{"formula": "reaction Mo((CH3)3CN)2Cl2* → Mo(CH3C(CH2)(CH3)N)((CH3)3CN)Cl2* + H* on Mo(110) precovered with 11.4 O per nm²", "case": "periodic surface cell of 1.75 square nanometres", "xc": "harmonic transition-state theory on r2SCAN+rVV10//rev-vdW-DF2", "remark": "the same calculation in rev-vdW-DF2 missed its lab check on clean surfaces' barriers; the layer has a lower arrangement that the search missed; the barrier may be too high, as the path starts above the reactants' lowest state; the layer rearranges into a higher form than its reference, and a lower one may exist; may be too fast, as any rise to the separated fragments isn't counted", "log10 of the reaction probability per collision from the gas (300 °C, if the layer doesn't block it)": -0.6}
{"formula": "interstitial-type K defect near the boundary of a SiO2 layer on Si3N4", "case": "2.6 Å into the amorphous SiO2 from interface 2, bonded to 7 O at charge +1", "xc": "hybrid DFT (HSE06)", "remark": "one site in one model", "net spin moment (charge state +1) [μB]": 0.00, "length of the K atom's shortest bond, to O (charge state +1) [Å]": 2.635, "intrinsic atomic orbital (IAO) charge of the K atom (charge state +1) [e]": 0.88}
{"formula": "amorphous indium gallium oxide with an atomic In:Ga ratio of 2:1", "case": "O atom (bonded to 2 In and 2 Ga; 3.76 Å from the defect) at an O vacancy (charge +2; the missing O was bonded to 2 In and 1 Ga; nearest metals Ga at 2.0 Å, In at 2.2 Å, In at 2.6 Å, In at 3.0 Å and Ga at 3.4 Å)", "xc": "DFT (r2SCAN)", "remark": "not checked against measurements; a learned potential made the glass; without the cell's charged background, about 0.2 eV higher per unit of positive charge; with the core hole its sign may differ", "initial-state O 1s binding-energy shift (relative to its element's mean in the defect-free film) [eV]": 0.10, "initial-state O 1s binding-energy shift (relative to the same atom without the defect) [eV]": 0.08}
{"formula": "TaN", "sg": "P-6m2", "case": "Mn migration by the vacancy mechanism, on N's site, paired with a vacancy of N", "xc": "DFT (r2SCAN)", "Bader charge of Mn (at the transition state) [e]": -0.92, "magnetic moment of Mn (at the transition state) [μB]": 0.18, "relaxation volume (at the transition state) [Å³]": 12.6, "shortest Mn-N distance (at the transition state) [Å]": 2.13, "shortest Mn-Ta distance (at the transition state) [Å]": 2.22}
{"formula": "2H-MoS2 (P63/mmc) substitutionally doped with antimony to 7.7×10²⁰ cm⁻³ (2.08% of the sulfur sites)", "case": "bulk layered structure, periodically repeated neutral impurities, r2SCAN+rVV10 lattice of the pure host, spin-orbit coupling not included", "xc": "LAK on r2SCAN+rVV10 geometries", "remark": "the same calculation in HSE06 missed its lab check", "optical effective mass (undoped host with as many holes in rigid bands) [m_e]": 0.853, "unscreened plasma energy (undoped host with as many holes in rigid bands) [eV]": 1.11}
{"formula": "Sr- and W-codoped o-Hf0.5Zr0.5O2 (Pca2₁), Sr at 6.25% and W at 6.25% of the cation sublattice", "case": "fully relaxed, single Hf14Zr14Sr2W2O64 SQS", "xc": "r2SCAN+rVV10", "mean Born effective charge of Sr [e]": 2.64, "mean Born effective charge of Hf [e]": 5.28, "mean Born effective charge of Zr [e]": 5.36, "mean Born effective charge of W [e]": 6.66, "mean Born effective charge of O [e]": -2.62}
{"formula": "hydroxylated hexagonal La2O3(0001) (10.0 OH/nm²)", "case": "Cl atom (in ClF, which has no bond to the surface; bonded to F; accepting an H bond from O) of reacted ClF3 (split into ClF2 (on La) and F (on La)), 0.83 nm⁻² coverage", "xc": "PBEsol ΔSCF on r2SCAN+rVV10 geometries", "remark": "its lab check passed, but had no case like this; one of several forms of this termination; the surface is metastable, as it has a lower form; other products may be lower; a little less sure, as it converged slowly", "core-level Cl 2p3/2 binding energy (from the vacuum level of the adsorbate-free surface, calibrated to one measured line) [eV]": 204.74}
{"formula": "Y solute atom at a CSL interface of Cu(111) and Ru(0001)", "case": "0.72 nm² of interface per solute atom, supercell with 13:12 surface cells, rotation angle 16.1°, in-plane strains in Ru of -2.7% and -2.7%", "xc": "DFT (PBEsol)", "remark": "the same calculation in r2SCAN missed its lab check; an idealized interface, with no sites tried inside the Ru; the conductor would break within itself first", "Rice-Wang change in the work of separation per solute atom (negative if embrittling) (solute on the Ru fracture surface) [eV]": -1.36}
{"formula": "monoclinic ZrO2", "case": "Nb_Zr–Cl_O complex, charge -2, on the O site with 3 Zr at 2.05 to 2.16 Å, atom: Nb with 5 O at 2.03 to 2.25 Å, 1 Cl at 2.46 Å and 1 Zr at 2.74 Å, part of the defect", "xc": "r2SCAN ΔSCF", "remark": "such values missed their lab check, which had only other elements", "core-level Nb 3d binding-energy shift (relative to Nb on Zr's site at charge +1) [eV]": -4.86, "initial-state part of the Nb 3d shift (relative to Nb on Zr's site at charge +1) [eV]": -4.08, "final-state (screening) part of the Nb 3d shift (relative to Nb on Zr's site at charge +1) [eV]": -0.78}
{"formula": "Ti", "sg": "P63/mmc", "case": "interstitial P, most stable site, P next to 6 Ti, P taken from PH3 with release of H2", "xc": "RPBE on rescaled r2SCAN geometries", "remark": "not checked against measurements", "solution energy (without zero-point energy) [eV]": -0.82, "solution energy (with zero-point energy from r2SCAN) [eV]": -0.98}
{"formula": "reaction Sc(MeCp)3(g) + SiHCl3(g) → ScSi(s) + 3 cyclo[C(CH2)CHCHCHCH](g) + 1/2 H2(g) + 3 HCl(g)", "xc": "ωB97M(2) with measured sublimation enthalpies and rev-vdW-DF2's formation energy of the solid", "remark": "the same calculation in ωB97M-V missed its lab check", "reaction enthalpy at 298 K [eV]": 7.82}
{"formula": "reaction Mo(N(CH3)2)* + H* → Mo* + HN(CH3)2* on Mo/Si-terminated tetragonal MoSi2(110)", "xc": "harmonic transition-state theory on rev-vdW-DF2", "remark": "this method missed its lab check on barriers; the saddle is only one stage's, and another may be higher; DFT didn't follow the whole path", "log10 of the forward rate constant in s⁻¹ (200 °C, per site at unit coverages)": 1.2, "log10 of the forward rate constant in s⁻¹ (300 °C, per site at unit coverages)": 3.1, "log10 of the forward rate constant in s⁻¹ (400 °C, per site at unit coverages)": 4.5, "log10 of the backward rate constant in s⁻¹ (300 °C, per site at unit coverages)": 8.5}
{"formula": "TiRu", "sg": "#221", "case": "Hf_Ru defect", "xc": "DFT (r2SCAN)", "Bader charge of Hf [e]": 0.54, "magnetic moment of Hf [μB]": 0.69, "relaxation volume [Å³]": 8.3, "shortest Hf-Ti distance [Å]": 2.73, "shortest Hf-Ru distance [Å]": 3.09}
{"formula": "hafnon (HfSiO4)", "case": "v_O–La_Hf complex, charge 0, spin 1/2, about Cs symmetry, nucleus: Hf with 7 O at 2.04 to 2.25 Å, 3.16 Å from the atom with the most spin", "xc": "DD-PBE0 on HSE06 geometries", "remark": "this charge is never the stable one", "net spin on the atom (in its Voronoi cell) [electrons]": 0.040}
{"formula": "Ta(NH2)3Br2 + NH3 → Ta(NH2)4Br + HBr (gas-phase protonolysis)", "xc": "PW6B95-D3(BJ)//ωB97X-D3(BJ)", "remark": "the same calculation in ωB97M-V missed its lab check on transition metals' reaction enthalpies", "reaction enthalpy at 298 K [kJ/mol]": 69.3}
{"formula": "[Zn(C2H6O7P2)(H2O)4] in aqueous solution", "case": "octahedral, singlet, ligand bound by 2 phosphoryl O, protonated at alcohol O and phosphoryl O ×2; ligand, in any protonation state: 1-hydroxyethane-1,1-diphosphonate", "xc": "ωB97M-V/SMD//B3LYP-D4 with no outer waters", "continuum solvation energy [kJ/mol]": -208.0, "dipole moment [D]": 12.86}
{"formula": "4H-SiC", "sg": "P63mc", "case": "B on Si's site next to Be on Si's site, in its lowest form at each charge", "xc": "hybrid DFT (HSE06)", "remark": "the pair may not be bound; not checked against measurements", "transition level above valence band (-1/-2) [eV]": 1.27, "pressure coefficient of the transition level's height above the valence band (-1/-2) [meV/GPa]": -1, "pressure coefficient of the transition level's depth below the conduction band (-1/-2) [meV/GPa]": 4}
{"formula": "reduced-density amorphous InGaZnO4 (ρ = 5.53 g cm⁻³)", "case": "In atom (neighbours O at 2.07, 2.08, 2.09, 2.11 and 2.20 Å; nearest metal In at 2.98 Å; 2.6 Å from the defect) at interstitial H (charge +1; as a hydroxyl; nearest metals In at 2.5 Å, In at 2.6 Å, Ga at 2.9 Å, In at 3.2 Å and In at 3.5 Å)", "xc": "r2SCAN ΔSCF", "remark": "not checked against measurements; a learned potential made the glass; without the cell's charged background, about 0.2 eV higher per unit of positive charge", "core-level In 3d binding-energy shift (relative to its element's mean in the defect-free film) [eV]": 0.49}
{"formula": "ZrHfO4", "sg": "#7", "case": "N_i defect, total spin moment of 0 μB in the -1 charge state and 1 μB in the -2 charge state", "xc": "hybrid DFT (HSE06)", "remark": "one charge is never the lowest (negative U)", "mass-weighted displacement ΔQ between the charge states (-1/-2) [amu^½ Å]": 3.47, "largest displacement of an atom between the charge states (-1/-2) [Å]": 0.41}
{"formula": "*CHC(O)CHC(CH)O → *CHC(O)CC(CH)O + *H over Ir(100)", "xc": "r2SCAN+rVV10//rev-vdW-DF2", "remark": "not checked against measurements", "reaction energy (each species adsorbed separately) [eV]": -0.35}
{"formula": "TiN(001)/amorphous SiO2/TiN(001) with an excess of 1.7 O atoms nm⁻²", "case": "Si atom (bonded to 1 H at 1.50 Å and 3 O at 1.60 to 1.71 Å; bonded to the added H; 2.6 Å into the amorphous SiO2 from the electrode's outer plane) at H on O's site (2.0 Å into the amorphous SiO2 from the electrode's outer plane) in a stack", "xc": "r2SCAN ΔSCF", "remark": "atoms' shifts narrowly missed their lab check; one small model of the interface; the shift's zero is unsure by a few tenths of an eV; the frozen core made Si's shifts 12% too large in test molecules", "core-level Si 2p binding-energy shift (relative to the mean line 3 to 5.5 Å from the metal in the amorphous SiO2 without the defect) [eV]": -0.80}
{"formula": "surface reaction Rh(CH2CHCH2)(CO)2* ⟶ Rh(CH2CCH2)(CO)2* + H* over Si-terminated MnP-type RhSi (011) (b < a < c) bearing 12.6 Si per nm² of precoverage", "case": "periodic surface cell of 1.58 square nanometres", "xc": "RPBE//rev-vdW-DF2", "remark": "an adsorbed state may be short-lived; the barrier may be too high, as the path starts above the reactants' lowest state; the search may have missed a lower arrangement of the layer", "activation barrier from the adsorbed reactant [eV]": 2.12}
{"formula": "W", "sg": "#229", "case": "atomic carbon adsorbed on the (110) surface, C bound to 3 terrace W midway between steps, C–C spacing 8.2 Å parallel to the steps, which run along [1-11] between 11.6 Å terraces on non-reconstructed vicinal (5 4 -1)", "xc": "DFT (PBEsol)", "height above the unrelaxed terrace [Å]": 1.02, "shortest C-W distance [Å]": 1.99}
{"formula": "restructured form of adsorbate-free C54-TiSi2(001) after adsorbing 7.7 Br per nm²", "case": "reaction 1/2 Br2(g) → Br(surface), in-plane supercell area: 1.57 nm2", "xc": "rev-vdW-DF2//r2SCAN+rVV10", "remark": "not checked against measurements; a rebuilt layer, which a real surface needn't reach", "mean reaction energy (from zero up to this coverage) [eV]": -2.00, "mean reaction energy (from 5.1 per nm² up to this coverage) [eV]": -1.22}
{"formula": "β-Si3N4(0001) (NH2: 6.0 nm⁻², NH: 6.0 nm⁻²)", "case": "etch step (*N)2(*NH)Si(OCH3) + HF(g) + H2O(g) → (*N)2SiF(OCH3)···*NH2 + H2O(g) (HF adding across the Si-N back bond (to *NH), with H2O as the proton's relay), lateral cell size: 1.50 nm²", "xc": "transition-state theory on HSE06-D3(BJ)//r2SCAN+rVV10 with a ωB97M-V cluster correction", "remark": "r2SCAN+rVV10 missed its lab check on barriers; the products lie above the transition state; this method's largest rise lies between other states", "log10 of the rate constant of crossing the barrier in s⁻¹ (from the adsorbed state, 25 °C)": -10.1, "log10 of the rate constant of crossing the barrier in s⁻¹ (from the adsorbed state, 250 °C)": -0.4, "log10 of the rate constant of crossing the barrier in s⁻¹ (from the adsorbed state, 600 °C)": 4.8}
{"formula": "BiSbTe3", "sg": "#10", "case": "Pd_Sb defect, alloy with ordered site occupancies", "xc": "DD-RSH-CAM", "distance from the Pd atom to its nearest neighbour, Te (charge -1) [Å]": 2.68, "displacement of the Pd atom from the lattice site (charge -1) [Å]": 0.26, "distance from the Pd atom to its nearest neighbour, Te (charge -3) [Å]": 2.64, "displacement of the Pd atom from the lattice site (charge -3) [Å]": 1.63}
{"formula": "reaction Co(iPr-dad)2* → Co(CH3CH(CH3)NCHCNCH(CH3)CH3)(iPr-dad)* + H* on Si-terminated CoSi2(111) precovered with 16.1 Si per nm²", "case": "1.49 nm² cell, iPr-dad: 1,4-diisopropyl-1,4-diazabutadiene", "xc": "harmonic transition-state theory on RPBE//rev-vdW-DF2", "remark": "the barrier may be too high, as the path starts above the reactants' lowest state; may be too fast, as any rise to the separated fragments isn't counted; the reactant is unbound in this method, so this means little", "log10 of the forward rate constant in s⁻¹ (200 °C)": 0.6, "log10 of the forward rate constant in s⁻¹ (300 °C)": 2.7, "log10 of the forward rate constant in s⁻¹ (400 °C)": 4.1}
{"formula": "wurtzite AlN", "case": "S_N–Be_Al complex, charge 0, atom: Be with 3 N at 1.76 to 1.77 Å and 1 S at 2.12 Å, part of the defect", "xc": "r2SCAN ΔSCF", "remark": "such values missed their lab check, which had only other elements", "core-level Be 1s binding-energy shift (relative to Be on Al's site at charge -1) [eV]": 0.42}
{"formula": "amorphous indium gallium oxide with an atomic In:Ga ratio of 1:2", "case": "Ga atom (bonded to 5 O; 2.34 Å from the defect) at interstitial H (charge -1; as a hydroxyl; nearest metals Ga at 2.3 Å, In at 2.5 Å, In at 2.5 Å, In at 2.8 Å and Ga at 3.1 Å)", "xc": "DFT (r2SCAN)", "remark": "such values missed their lab check; a learned potential made the glass; metals trap two of the electrons, and in HSE06 such forms are almost never as stable as charge +1; includes a lasting rearrangement of the glass", "quadrupole coupling C_Q of ⁷¹Ga [MHz]": 18.6, "field-gradient asymmetry η": 0.47}
{"formula": "bixbyite Y2O3", "case": "Si_Y–Ge_Y complex, charge 0, C1 symmetry, local vibrational mode: the 3rd highest of 4, mainly a stretch of O-Si", "xc": "DFT (r2SCAN)", "remark": "its lab check passed, but had no case like this", "harmonic wavenumber [cm-1]": 767, "harmonic wavenumber (³⁰Si in place of ²⁸Si at the defect's Si) [cm-1]": 759}
{"formula": "polar orthorhombic (Pca21) ZrO2 with V on 3.12% of the cation sites and N on 1.56% of the anion sites", "case": "stress-free, one quasi-random Zr31VO63N cell", "xc": "DFT (PBEsol)", "remark": "not checked against measurements", "calculated band gap (counting any defect levels) [eV]": 2.09}
{"formula": "cyclo[C(CHCHO)CHCHCHCH]_ads → cyclo[C(CHCH)CHCHCHCH]_ads + O_ads at the rhodium (100) surface", "xc": "rev-vdW-DF2", "O-C distance in the transition state (breaking bond) [Å]": 2.05, "magnitude of the transition state's imaginary frequency (rigid slab) [cm-1]": 381, "net Bader charge on the adsorbate in the transition state [e]": -0.86, "zero-point correction to the forward barrier [eV]": -0.07}